Simulation summary

formula & symmetry & functional & remark & energy at which direct absorption first reaches 1 per micrometre [eV] & theoretical absorption threshold measured from the band-gap energy [eV] & energy at which direct absorption first reaches 10 per micrometre [eV] & linear absorption coefficient (direct transitions, 589 nm) [per μm] & maximum theoretical PV efficiency for a 0.5-micrometer-thick absorber (direct absorption only) [%] \\
\hline
rhombohedral Sr$_{2}$SeBr$_{2}$ & R$\bar{3}$m, #166 & r²SCAN+rVV10 shifted to the HSE06 gap & - & 4.71 & 0.32 & 4.76 & 0.00 & 0.0 \\
Rb3La2BiSe6 & C2/m & r²SCAN shifted to the HSE06 gap+SOC & - & 2.79 & 0.05 & 2.79 & 0.00 & 7.2 \\
orthorhombic KMgN$_{2}$H$_{3}$ & Pnma, #62 & r²SCAN shifted to the HSE06 gap & - & 3.27 & 0.16 & 4.94 & 0.00 & 2.2 \\
triclinic C$_{10}$H$_{4}$F$_{4}$O$_{2}$ & P$\bar{1}$, #2 & r²SCAN+rVV10 shifted to the HSE06 gap & - & 5.36 & 0.25 & 5.64 & 0.00 & 0.0 \\
olivine-type ZnTm$_{2}$S$_{4}$ & - & r²SCAN shifted to the HSE06 gap & 4f levels left out & 3.84 & 0.47 & 4.29 & 0.00 & 0.5 \\
trigonal TiRbIO$_{6}$ & P312, #149 & r²SCAN shifted to the HSE06 gap & - & 4.48 & 0.72 & 4.82 & 0.00 & 0.0 \\
monoclinic C$_{12}$H$_{12}$CdI$_{2}$N$_{2}$ & C2/c, #15 & r²SCAN+rVV10 shifted to the HSE06 gap & - & 3.29 & 0.07 & 3.89 & 0.00 & 2.1 \\
C4H5CdClN2O3 & P2_1/c, #14 & r²SCAN+rVV10 shifted to the HSE06 gap & - & 5.36 & 0.01 & 5.37 & 0.00 & 0.0 \\
monoclinic Na$_{2}$CdPt$_{2}$O$_{6}$ (sodium cadmium platinum oxide) & C2/m, #12 & r²SCAN shifted to the HSE06 gap & - & 3.41 & 0.27 & 3.57 & 0.00 & 1.5 \\
tetragonal Ag$_{5}$GaCl$_{8}$ (silver gallium chloride) & I$\bar{4}$, #82 & r²SCAN+rVV10 shifted to the HSE06 gap & - & 3.20 & 0.17 & 4.38 & 0.00 & 2.8 \\
Ag5ScF8 & C2 & r²SCAN shifted to the HSE06 gap & - & 3.25 & 0.45 & 5.40 & 0.00 & 2.8 \\
trigonal FeInF$_{6}$ (iron indium fluoride) & P$\bar{3}$1c, #163 & r²SCAN+U shifted to the HSE06 gap & - & 5.44 & 0.04 & 6.10 & 0.00 & 0.0 \\